Calculated properties

We ran r2SCAN+U on V3Ca2O8 in C2/m (at 600 K) and found that its frequency below which heat is carried in 100 nm grains (50%) is 85 cm-1 and its frequency below which heat is carried in 100 nm grains (90%) is 266 cm-1.
When GaAgTeS in Cc (at 300 K) is calculated with r2SCAN+rVV10, the frequency below which heat is carried in 100 nm grains (50%) is 36 cm-1 and the frequency below which heat is carried in 100 nm grains (90%) is 138 cm-1.
When SnCr4S8 in F-43m (at 600 K) is calculated with r2SCAN, the frequency below which heat is carried in 100 nm grains (50%) is 67 cm-1 and the frequency below which heat is carried in 100 nm grains (90%) is 141 cm-1.
When KP4N7 in Pnma (at 600 K) is calculated with r2SCAN, the frequency below which heat is carried in 100 nm grains (50%) is 171 cm-1 and the frequency below which heat is carried in 100 nm grains (90%) is 492 cm-1.
We ran r2SCAN+U on NiAs2O6 in P-31m (at 300 K) and found that its frequency below which heat is carried in 100 nm grains (50%) is 129 cm-1 and its frequency below which heat is carried in 100 nm grains (90%) is 350 cm-1.
When LuSF in R-3m (at 600 K) is calculated with r2SCAN, the frequency below which heat is carried in 100 nm grains (50%) is 63 cm-1 and the frequency below which heat is carried in 100 nm grains (90%) is 135 cm-1.
We ran r2SCAN+U+rVV10 on ferric chloride (FeCl3) in P312 (at 300 K) and found that its frequency below which heat is carried in 100 nm grains (50%) is 53 cm-1 and its frequency below which heat is carried in 100 nm grains (90%) is 131 cm-1.
We ran r2SCAN+U on MnBiSbO6 in P-31c (at 300 K) and found that its frequency below which heat is carried in 100 nm grains (50%) is 95 cm-1 and its frequency below which heat is carried in 100 nm grains (90%) is 316 cm-1.
We ran r2SCAN on AuYBa2O6 in Fm-3m (at 600 K) and found that its frequency below which heat is carried in 100 nm grains (50%) is 100 cm-1 and its frequency below which heat is carried in 100 nm grains (90%) is 287 cm-1.
When Ca2MgRuO6 in P21/c (at 600 K) is calculated with r2SCAN, the frequency below which heat is carried in 100 nm grains (50%) is 86 cm-1 and the frequency below which heat is carried in 100 nm grains (90%) is 308 cm-1.
When tritin tetroxide (Sn3O4) in P4_2/mbc (at 600 K) is calculated with r2SCAN, the frequency below which heat is carried in 100 nm grains (50%) is 45 cm-1 and the frequency below which heat is carried in 100 nm grains (90%) is 234 cm-1.
We ran r2SCAN on Cu3Ce3Sb4 in I-43d (at 600 K) and found that its frequency below which heat is carried in 100 nm grains (50%) is 48 cm-1 and its frequency below which heat is carried in 100 nm grains (90%) is 117 cm-1.
We ran r2SCAN+rVV10 on Al2Ba3S6 in C2/c (at 600 K) and found that its frequency below which heat is carried in 100 nm grains (50%) is 34 cm-1 and its frequency below which heat is carried in 100 nm grains (90%) is 161 cm-1.
We ran r2SCAN+U on mcconnellite (cuprous chromite) (at 600 K) and found that its frequency below which heat is carried in 100 nm grains (50%) is 176 cm-1 and its frequency below which heat is carried in 100 nm grains (90%) is 313 cm-1.
When RhFeBa3O6 in R-3c (at 600 K) is calculated with r2SCAN+U, the frequency below which heat is carried in 100 nm grains (50%) is 72 cm-1 and the frequency below which heat is carried in 100 nm grains (90%) is 253 cm-1.
We ran r2SCAN on ZnSr2S3 in Pnma (at 600 K) and found that its frequency below which heat is carried in 100 nm grains (50%) is 53 cm-1 and its frequency below which heat is carried in 100 nm grains (90%) is 135 cm-1.
When Li12Na3CsGe4O16 in I4/m (at 300 K) is calculated with r2SCAN, the frequency below which heat is carried in 100 nm grains (50%) is 53 cm-1 and the frequency below which heat is carried in 100 nm grains (90%) is 325 cm-1.
We ran r2SCAN on PtSm2BaO5 in P4/mbm (at 600 K) and found that its frequency below which heat is carried in 100 nm grains (50%) is 75 cm-1 and its frequency below which heat is carried in 100 nm grains (90%) is 408 cm-1.
When TlAs2O6 in P-31m (at 300 K) is calculated with r2SCAN, the frequency below which heat is carried in 100 nm grains (50%) is 147 cm-1 and the frequency below which heat is carried in 100 nm grains (90%) is 357 cm-1.
When CrZrSbO6 in P42nm (at 600 K) is calculated with r2SCAN+U, the frequency below which heat is carried in 100 nm grains (50%) is 108 cm-1 and the frequency below which heat is carried in 100 nm grains (90%) is 284 cm-1.
We ran r2SCAN+rVV10 on V3MoS8 in Cm (at 300 K) and found that its frequency below which heat is carried in 100 nm grains (50%) is 123 cm-1 and its frequency below which heat is carried in 100 nm grains (90%) is 225 cm-1.
We ran r2SCAN on MgHgS2 in P3m1 (at 300 K) and found that its frequency below which heat is carried in 100 nm grains (50%) is 109 cm-1 and its frequency below which heat is carried in 100 nm grains (90%) is 160 cm-1.
When Zn2MgK2Se4 in C2/m (at 300 K) is calculated with r2SCAN+rVV10, the frequency below which heat is carried in 100 nm grains (50%) is 57 cm-1 and the frequency below which heat is carried in 100 nm grains (90%) is 170 cm-1.
We ran r2SCAN+rVV10 on CdBeTe2 in Pmc21 (at 600 K) and found that its frequency below which heat is carried in 100 nm grains (50%) is 44 cm-1 and its frequency below which heat is carried in 100 nm grains (90%) is 109 cm-1.
We ran r2SCAN on cubic ytterbium pyrogermanate (at 300 K) and found that its frequency below which heat is carried in 100 nm grains (50%) is 86 cm-1 and its frequency below which heat is carried in 100 nm grains (90%) is 276 cm-1.
When Mg4TiN4 in P-1 (at 300 K) is calculated with r2SCAN, the frequency below which heat is carried in 100 nm grains (50%) is 135 cm-1 and the frequency below which heat is carried in 100 nm grains (90%) is 295 cm-1.
When Mn3B7O13F in R3c (at 600 K) is calculated with r2SCAN+U, the frequency below which heat is carried in 100 nm grains (50%) is 85 cm-1 and the frequency below which heat is carried in 100 nm grains (90%) is 471 cm-1.
We ran r2SCAN on Zr7Sr2O16 in R-3 (at 600 K) and found that its frequency below which heat is carried in 100 nm grains (50%) is 84 cm-1 and its frequency below which heat is carried in 100 nm grains (90%) is 198 cm-1.
When Mg2GeSe4 in I-42m (at 300 K) is calculated with r2SCAN+rVV10, the frequency below which heat is carried in 100 nm grains (50%) is 45 cm-1 and the frequency below which heat is carried in 100 nm grains (90%) is 133 cm-1.
We ran r2SCAN+rVV10 on Bi2BaO4 in C2/m (at 300 K) and found that its frequency below which heat is carried in 100 nm grains (50%) is 54 cm-1 and its frequency below which heat is carried in 100 nm grains (90%) is 362 cm-1.
We ran r2SCAN on Ca3Lu4O9 in R3 (at 300 K) and found that its frequency below which heat is carried in 100 nm grains (50%) is 55 cm-1 and its frequency below which heat is carried in 100 nm grains (90%) is 140 cm-1.
We ran r2SCAN+U on Fe4NiZnO8 in R3m (at 300 K) and found that its frequency below which heat is carried in 100 nm grains (50%) is 97 cm-1 and its frequency below which heat is carried in 100 nm grains (90%) is 244 cm-1.